Computed values

formula  case  theory  remark  result
a-In-Ga-O (cation ratio In:Ga = 2:1)  O atom (bonded to 3 In and 1 Ga; 2.67 Å from the defect) at an O vacancy holding one H (charge +1; as H on metal; the missing O was bonded to 4 In; nearest metals In at 2.2 Å, In at 2.2 Å, In at 2.4 Å, In at 2.6 Å and In at 3.6 Å)  LAK on r2SCAN geometries  such values missed their lab check; a learned potential made the glass  ¹⁷O NMR quadrupolar coupling parameter C_Q 2.77 MHz
a-Ga-Zn-O (cation ratio Ga:Zn = 2:1)  O atom (bonded to 2 Ga and 1 Zn; 2.79 Å from the defect) at an O vacancy with one H 2.2 Å away (charge -1; as H on metal; the missing O was bonded to 2 Ga and 1 Zn; the metals nearest to the vacant site are Ga at 1.2 Å, Zn at 1.9 Å, Ga at 2.4 Å, Ga at 2.7 Å and Zn at 3.1 Å)  r2SCAN meta-GGA  such values missed their lab check; a learned potential made the glass; metals trap two of the electrons  ¹⁷O NMR quadrupolar coupling parameter C_Q 5.96 MHz; electric field gradient asymmetry parameter 0.73
amorphous In-Ga-Zn-O (In:Ga:Zn = 10:1:1)  O atom (bonded to 4 In; 3.75 Å from the defect) at an O vacancy holding one H (charge -1; as H on metal; the missing O was bonded to 4 In; nearest metals In at 1.7 Å, In at 1.9 Å, In at 2.6 Å, In at 2.6 Å and In at 4.0 Å)  LAK on r2SCAN geometries  such values missed their lab check; a learned potential made the glass; it may ionize in a larger cell; metals trap two of the electrons, and in HSE06 such forms are almost never as stable as charge +1  ¹⁷O NMR quadrupolar coupling parameter C_Q -2.99 MHz
amorphous In-Ga-Zn-O (In:Ga:Zn = 5:1:3)  O atom (bonded to 1 In, 2 Ga and 1 Zn; to 1 In and 2 Ga without the defect; 3.63 Å from the defect) at an O vacancy holding one H (charge -1; as H on metal; the missing O was bonded to 2 In and 2 Zn; nearest metals In at 1.6 Å, In at 2.0 Å, Zn at 2.1 Å, Zn at 3.2 Å and Zn at 3.5 Å)  r2SCAN meta-GGA  such values missed their lab check; a learned potential made the glass; metals trap two of the electrons, and in HSE06 such forms are almost never as stable as charge +1; the sign means little, as η is near 1  ¹⁷O NMR quadrupolar coupling parameter C_Q -3.51 MHz; electric field gradient asymmetry parameter 0.91
a-In-Zn-O (cation ratio In:Zn = 1:3)  O atom (bonded to 3 In and 1 Zn; to 3 In without the defect; 3.08 Å from the defect) at an O vacancy holding two H (charge +2; as one H on metal and a hydroxyl; the missing O was bonded to 3 In and 1 Zn; nearest metals Zn at 1.7 Å, In at 2.0 Å, In at 2.6 Å, In at 3.0 Å and In at 3.6 Å)  r2SCAN meta-GGA  such values missed their lab check; a learned potential made the glass  ¹⁷O NMR quadrupolar coupling parameter C_Q 3.36 MHz; electric field gradient asymmetry parameter 0.30
a-In-Zn-O (cation ratio In:Zn = 5:1)  O atom (bonded to 4 In; 3.07 Å from the defect) at interstitial H (charge -1; as H on metal; nearest metals In at 1.9 Å, In at 2.0 Å, Zn at 2.7 Å, In at 3.2 Å and In at 3.4 Å)  LAK on r2SCAN geometries  such values missed their lab check; a learned potential made the glass; usually not the lowest form at this charge; the sign means little, as η is near 1  ¹⁷O NMR quadrupolar coupling parameter C_Q -1.91 MHz
amorphous In-Ga-Zn oxide (In:Ga:Zn = 2:3:1)  O atom (bonded to 1 In, 1 Ga and 1 Zn; 2.90 Å from the defect) at an O vacancy holding one H (charge -1; as H on metal; the missing O was bonded to 2 In, 1 Ga and 1 Zn; nearest metals In at 1.7 Å, Zn at 2.2 Å, Ga at 2.3 Å, In at 3.1 Å and Ga at 3.4 Å)  r2SCAN meta-GGA  such values missed their lab check; a learned potential made the glass; it may ionize in a larger cell; metals trap two of the electrons, and in HSE06 such forms are almost never as stable as charge +1  ¹⁷O NMR quadrupolar coupling parameter C_Q 4.88 MHz; electric field gradient asymmetry parameter 0.17
amorphous In-Ga-Zn-O (In:Ga:Zn = 3:1:2)  O atom (bonded to 2 In and 2 Zn; 3.78 Å from the defect) at interstitial H (charge -1; as a hydroxyl; nearest metals Zn at 2.4 Å, Zn at 2.5 Å, Ga at 2.9 Å, Ga at 3.2 Å and In at 3.3 Å)  LAK on r2SCAN geometries  such values missed their lab check; a learned potential made the glass; it may ionize in a larger cell; metals trap two of the electrons, and in HSE06 such forms are almost never as stable as charge +1; includes a lasting rearrangement of the glass  ¹⁷O NMR quadrupolar coupling parameter C_Q -1.63 MHz
a-In-Zn-O (cation ratio In:Zn = 1:2)  O atom (bonded to 2 In and 2 Zn at 2.00 to 2.17 Å), defect-free, quenched sample 4  r2SCAN meta-GGA  such values missed their lab check; a learned potential made the glass  ¹⁷O NMR quadrupolar coupling parameter C_Q -3.95 MHz; electric field gradient asymmetry parameter 0.29
a-Ga-Zn-O (cation ratio Ga:Zn = 1:1)  O atom (bonded to 1 Ga and 2 Zn; 3.51 Å from the defect) at an O vacancy (charge +2; the missing O was bonded to 2 Ga and 1 Zn; nearest metals Ga at 2.7 Å, Ga at 3.2 Å, Ga at 3.3 Å, Zn at 3.4 Å and Ga at 3.5 Å)  LAK on r2SCAN geometries  such values missed their lab check; a learned potential made the glass; includes a lasting rearrangement of the glass  ¹⁷O NMR quadrupolar coupling parameter C_Q 3.88 MHz
amorphous In-Ga-Zn-O (In:Ga:Zn = 3:1:1)  O atom (bonded to 3 In at 2.03 to 2.13 Å), defect-free, quenched sample 8  HSE06 on r2SCAN geometries  such values missed their lab check; a learned potential made the glass  ¹⁷O NMR quadrupolar coupling parameter C_Q 6.13 MHz
amorphous In-Ga-Zn oxide (In:Ga:Zn = 1:4:1)  O atom (bonded to 1 In and 2 Ga at 1.86 to 2.14 Å), defect-free, quenched sample 6  r2SCAN meta-GGA  such values missed their lab check; a learned potential made the glass  ¹⁷O NMR quadrupolar coupling parameter C_Q 5.69 MHz; electric field gradient asymmetry parameter 0.34
a-Ga-Zn-O (cation ratio Ga:Zn = 5:1)  O atom (bonded to 3 Ga and 1 Zn at 1.90 to 2.29 Å), defect-free, quenched sample 7  HSE06 on r2SCAN geometries  such values missed their lab check; a learned potential made the glass  ¹⁷O NMR quadrupolar coupling parameter C_Q -3.74 MHz
amorphous In-Ga-Zn-O (In:Ga:Zn = 2:1:3)  O atom (bonded to 1 In, 1 Ga and 2 Zn; 3.01 Å from the defect) at an O vacancy holding one H (charge -1; as H on metal; the missing O was bonded to 1 In and 3 Zn; nearest metals In at 1.6 Å, Zn at 2.0 Å, Zn at 2.0 Å, Zn at 2.2 Å and Zn at 3.1 Å)  LAK on r2SCAN geometries  such values missed their lab check; a learned potential made the glass; it may ionize in a larger cell; metals trap two of the electrons, and in HSE06 such forms are almost never as stable as charge +1  ¹⁷O NMR quadrupolar coupling parameter C_Q 1.98 MHz
a-In-Ga-O (cation ratio In:Ga = 1:2)  O atom (bonded to 2 In and 1 Ga; 3.07 Å from the defect) at an O vacancy holding one H (charge +1; as H on metal; the missing O was bonded to 2 In and 1 Ga; nearest metals Ga at 1.9 Å, In at 2.7 Å, Ga at 3.0 Å, Ga at 3.2 Å and In at 3.2 Å)  r2SCAN meta-GGA  such values missed their lab check; a learned potential made the glass  ¹⁷O NMR quadrupolar coupling parameter C_Q 5.88 MHz; electric field gradient asymmetry parameter 0.28
amorphous In-Ga oxide (In:Ga = 1:5)  O atom (bonded to 3 Ga; 3.64 Å from the defect) at an O vacancy (charge 0; the missing O was bonded to 4 Ga; nearest metals Ga at 1.5 Å, Ga at 2.0 Å, Ga at 2.3 Å, Ga at 2.4 Å and Ga at 3.3 Å)  LAK on r2SCAN geometries  such values missed their lab check; a learned potential made the glass  ¹⁷O NMR quadrupolar coupling parameter C_Q 3.99 MHz
amorphous In-Ga-Zn oxide (In:Ga:Zn = 1:3:2)  O atom (bonded to 3 In and 1 Zn; 3.64 Å from the defect) at interstitial H (charge -1; as a hydroxyl; nearest metals Ga at 2.5 Å, Zn at 2.5 Å, Zn at 2.6 Å, Ga at 2.7 Å and In at 2.9 Å)  LAK on r2SCAN geometries  such values missed their lab check; a learned potential made the glass; metals trap two of the electrons, and in HSE06 such forms are almost never as stable as charge +1; includes a lasting rearrangement of the glass  ¹⁷O NMR quadrupolar coupling parameter C_Q -1.58 MHz
amorphous In-Ga-Zn oxide (In:Ga:Zn = 4:1:1)  O atom (bonded to 2 Ga and 1 Zn; 4.00 Å from the defect) at an O vacancy (charge +2; the missing O was bonded to 2 In, 1 Ga and 1 Zn; nearest metals Zn at 2.2 Å, Ga at 2.3 Å, In at 2.5 Å, In at 2.5 Å and Ga at 3.2 Å)  r2SCAN meta-GGA  such values missed their lab check; a learned potential made the glass; includes a lasting rearrangement of the glass  ¹⁷O NMR quadrupolar coupling parameter C_Q 5.01 MHz; electric field gradient asymmetry parameter 0.79
a-Ga-Zn-O (cation ratio Ga:Zn = 1:2)  O atom (bonded to 3 Zn; 3.36 Å from the defect) at an O vacancy (charge +2; the missing O was bonded to 1 Ga and 3 Zn; nearest metals Ga at 2.1 Å, Zn at 2.4 Å, Zn at 2.4 Å, Zn at 2.6 Å and Zn at 3.3 Å)  r2SCAN meta-GGA  such values missed their lab check; a learned potential made the glass; includes a lasting rearrangement of the glass  ¹⁷O NMR quadrupolar coupling parameter C_Q -2.72 MHz; electric field gradient asymmetry parameter 0.78
amorphous In-Ga-Zn-O (In:Ga:Zn = 3:2:1)  O atom (bonded to 1 In and 2 Zn; 2.92 Å from the defect) at an O vacancy holding one H (charge -1; as H on metal; the missing O was bonded to 1 In, 1 Ga and 2 Zn; nearest metals Ga at 1.8 Å, Zn at 1.8 Å, In at 2.4 Å, Zn at 2.4 Å and Ga at 2.6 Å)  LAK on r2SCAN geometries  such values missed their lab check; a learned potential made the glass; it may ionize in a larger cell; metals trap two of the electrons, and in HSE06 such forms are almost never as stable as charge +1  ¹⁷O NMR quadrupolar coupling parameter C_Q 5.23 MHz
a-In-Zn-O (cation ratio In:Zn = 1:5)  O atom (bonded to 3 Zn; to 4 Zn without the defect; 3.20 Å from the defect) at an O vacancy holding one H (charge +1; as H on metal; the missing O was bonded to 4 Zn; nearest metals Zn at 1.9 Å, Zn at 2.0 Å, Zn at 2.1 Å, Zn at 2.1 Å and Zn at 3.5 Å)  HSE06 on r2SCAN geometries  such values missed their lab check; a learned potential made the glass  ¹⁷O NMR quadrupolar coupling parameter C_Q 4.69 MHz
amorphous In-Ga-Zn-O (In:Ga:Zn = 2:1:2)  O atom (bonded to 1 In, 1 Ga and 2 Zn; 2.85 Å from the defect) at an O vacancy holding one H (charge +1; as H on metal; the missing O was bonded to 2 In and 1 Ga; nearest metals In at 2.0 Å, Ga at 2.0 Å, In at 2.1 Å, Ga at 3.2 Å and Zn at 3.6 Å)  HSE06 on r2SCAN geometries  such values missed their lab check; a learned potential made the glass; includes a lasting rearrangement of the glass  ¹⁷O NMR quadrupolar coupling parameter C_Q 2.55 MHz
a-In-Ga-O (cation ratio In:Ga = 3:1)  O atom (bonded to 1 In and 3 Ga; to 1 In and 2 Ga without the defect; 2.56 Å from the defect) at an O vacancy holding one H (charge -1; as H on metal; the missing O was bonded to 3 In and 1 Ga; nearest metals Ga at 1.7 Å, In at 1.9 Å, In at 2.4 Å, In at 2.5 Å and In at 3.6 Å)  r2SCAN meta-GGA  such values missed their lab check; a learned potential made the glass; it may ionize in a larger cell; metals trap two of the electrons, and in HSE06 such forms are almost never as stable as charge +1  ¹⁷O NMR quadrupolar coupling parameter C_Q -4.49 MHz; electric field gradient asymmetry parameter 0.56
amorphous InGaZnO4 of low density (5.53 g/cm³)  O atom (bonded to 1 In, 1 Ga and 1 Zn; 2.85 Å from the defect) at an O vacancy with one H 2.6 Å away (charge -1; as H on metal; the missing O was bonded to 2 In and 1 Zn; the metals nearest to the vacant site are In at 1.5 Å, In at 1.9 Å, Zn at 3.3 Å, Zn at 3.4 Å and Zn at 3.5 Å)  HSE06 on r2SCAN geometries  such values missed their lab check; a learned potential made the glass; the structure isn't a minimum in HSE06; metals trap two of the electrons, and in HSE06 such forms are almost never as stable as charge +1  ¹⁷O NMR quadrupolar coupling parameter C_Q 5.25 MHz
a-In-Zn-O (cation ratio In:Zn = 2:1)  O atom (bonded to 3 In and 1 Zn; 3.71 Å from the defect) at an O vacancy holding one H (charge -1; as H on metal; the missing O was bonded to 2 In and 2 Zn; nearest metals Zn at 1.8 Å, In at 1.8 Å, Zn at 2.3 Å, In at 2.3 Å and Zn at 3.3 Å)  HSE06 on r2SCAN geometries  such values missed their lab check; a learned potential made the glass; the structure isn't a minimum in HSE06; it may ionize in a larger cell; metals trap two of the electrons, and in HSE06 such forms are almost never as stable as charge +1  ¹⁷O NMR quadrupolar coupling parameter C_Q 2.99 MHz
amorphous In-Ga-Zn-O (In:Ga:Zn = 5:1:6)  O atom (bonded to 2 In and 2 Zn; 3.07 Å from the defect) at interstitial H (charge +1; as a hydroxyl; nearest metals Zn at 2.4 Å, Ga at 2.6 Å, Zn at 2.6 Å, Zn at 2.7 Å and In at 2.8 Å)  LAK on r2SCAN geometries  such values missed their lab check; a learned potential made the glass  ¹⁷O NMR quadrupolar coupling parameter C_Q 2.94 MHz
a-Ga-Zn-O (cation ratio Ga:Zn = 1:5)  O atom (bonded to 1 Ga and 2 Zn; to 1 Ga and 3 Zn without the defect; 3.87 Å from the defect) at interstitial H (charge -1; as a hydroxyl; nearest metals Zn at 2.3 Å, Zn at 2.5 Å, Zn at 2.8 Å, Zn at 3.0 Å and Zn at 3.4 Å)  r2SCAN meta-GGA  such values missed their lab check; a learned potential made the glass; metals trap two of the electrons, and in HSE06 such forms are almost never as stable as charge +1; includes a lasting rearrangement of the glass  ¹⁷O NMR quadrupolar coupling parameter C_Q 4.90 MHz; electric field gradient asymmetry parameter 0.66
amorphous In-Ga-Zn oxide (In:Ga:Zn = 1:3:6)  O atom (bonded to 2 Ga and 2 Zn; 3.44 Å from the defect) at an O vacancy (charge 0; the missing O was bonded to 1 Ga and 3 Zn; nearest metals Ga at 1.6 Å, Zn at 1.7 Å, Zn at 1.8 Å, Zn at 2.7 Å and Zn at 3.0 Å)  HSE06 on r2SCAN geometries  such values missed their lab check; a learned potential made the glass  ¹⁷O NMR quadrupolar coupling parameter C_Q 2.19 MHz
amorphous In-Ga oxide (In:Ga = 1:1)  O atom (bonded to 1 In and 2 Ga; 2.88 Å from the defect) at an O vacancy (charge +2; the missing O was bonded to 1 In and 2 Ga; nearest metals Ga at 1.8 Å, In at 1.9 Å, Ga at 2.9 Å, Ga at 3.2 Å and In at 3.7 Å)  LAK on r2SCAN geometries  such values missed their lab check; a learned potential made the glass  ¹⁷O NMR quadrupolar coupling parameter C_Q 5.12 MHz
amorphous In-Ga-Zn-O (In:Ga:Zn = 2:1:1)  O atom (bonded to 4 In; 2.92 Å from the defect) at an O vacancy with one H 2.2 Å away (charge -1; as H on metal; the missing O was bonded to 1 In and 2 Ga; the metals nearest to the vacant site are Ga at 1.0 Å, Ga at 1.8 Å, In at 2.7 Å, In at 3.0 Å and Zn at 3.4 Å)  LAK on r2SCAN geometries  such values missed their lab check; a learned potential made the glass; metals trap two of the electrons, and in HSE06 such forms are almost never as stable as charge +1  ¹⁷O NMR quadrupolar coupling parameter C_Q 1.33 MHz
a-In-Zn-O (cation ratio In:Zn = 1:1)  O atom (bonded to 1 In and 3 Zn; 3.84 Å from the defect) at an O vacancy (charge +2; the missing O was bonded to 1 In and 3 Zn; nearest metals In at 1.9 Å, Zn at 2.2 Å, Zn at 2.6 Å, Zn at 3.0 Å and Zn at 3.3 Å)  HSE06 on r2SCAN geometries  such values missed their lab check; a learned potential made the glass; includes a lasting rearrangement of the glass; the sign means little, as η is near 1  ¹⁷O NMR quadrupolar coupling parameter C_Q 3.18 MHz
amorphous Ga2O3  O atom (bonded to 3 Ga; 3.56 Å from the defect) at interstitial H (charge -1; as H on metal; nearest metals Ga at 1.6 Å, Ga at 2.5 Å, Ga at 3.0 Å, Ga at 3.2 Å and Ga at 3.3 Å)  HSE06 on r2SCAN geometries  such values missed their lab check; a learned potential made the glass; usually not the lowest form at this charge; includes a lasting rearrangement of the glass  ¹⁷O NMR quadrupolar coupling parameter C_Q 5.61 MHz